First-principles data

compound	space group	case	method	remark	result
In6Ga2N5As3	P3m1, no. 156	neutral oxygen in an interstitial position, 48-atom cell	HSE06	doubtful: the cells may differ in a second way, such as a distortion that only some of them made, so their differences needn't come from the stated change	density of electronic states g(E) within roughly 0.4 eV on either side of the Fermi level 0.082 states/eV per atom
RhPd4Ni4	-	(100)-oriented film, about 8 Å thick (on the ordered crystal's own axes), with Co for the outermost Ni	HSE06	-	total magnetic moment per atom 0.99 μB/atom
LaGa3	C2/m, no. 12	(100) face, 10.9 Å film	PBEsol	-	calculated band gap 0.00 eV
TiMo3Se7Te	P1, no. 1	-	HISS	-	density of electronic states g(E) within roughly 0.4 eV on either side of the Fermi level 0.206 states/eV per atom
YMn2PN	Cmcm, no. 63	(100) face, 7.1 Å film	SOGGA	-	electron work function 3.63 eV
K5LiSbAs	R3m, no. 160	-	PBEsol	doubtful	hole eff. mass (directional harmonic avg.) 1.316 m0
Rh3Co7	P-6m2	Ni substituting for Rh (site 1 of 2), 16.7% Ni	PBEsol	-	density of electronic states g(E) within roughly 0.4 eV on either side of the Fermi level 1.152 states/eV per atom; spin polarization ratio near the Fermi energy -20.85 %; net spin magnetization integrated over the cell 27.03 μ_B; highest spin magnetic moment among all atomic sites 1.790 μ_B
Rh2Pt3	I4/mmm, no. 139	(001) face, 9.7 Å film	PBEsol	-	surface energy γ 2.13 J/m2
MgPb2S3	P-3m1, no. 164	(11-20) face, 12.0 Å film	PBEsol	doubtful: the cells may differ in a second way, such as a distortion that only some of them made, so their differences needn't come from the stated change	E_vac − E_VBM 4.94 eV
AgCu2MnSe4	I-42m	Pt substituting for Mn, 1 in 4	PBEsol+DMFT	-	maximum dynamically screened moment of a d shell in the paramagnetic state 3.867 μ_B; instantaneous d-shell moment (maximum over sites) 4.013 μ_B
ScCuOS	P4/nmm	(101) surface, 13.2 Å film	r²SCAN	doubtful: it includes the strain energy of another functional's geometry	surface energy γ 0.29 J/m2
Au6Ag5In	-	(001)-oriented film, about 12 Å thick ({110} on the underlying tetragonal axes), with Hg for the outermost Au	HISS	doubtful	electron work function 4.25 eV